r2SCAN+rVV10 gives a wurtzite GaN(0001) slab between two MoSi<sub>2</sub>(110) contacts held at equal potential (8 cation planes thick, tetragonal MoSi2 strained to fit the film, single domain, at the interface that the polarization points away from) (remark: not checked against measurements; the electrode is strained by up to 5.8%; an electrode reconstructed; an interface reacted) a number of contacts per unit area between film Ga and electrode Mo atoms of 5.1 per nm², a min. contact length (film Ga to electrode Mo) of 3.09 Å and an average Ga(film)–Mo(electrode) contact distance of 3.23 Å.